DFT results

At the rev-vdW-DF2 level, NbW2Mo3S6Se6 [P-62m] shows a calculated E_g of 0.00 eV.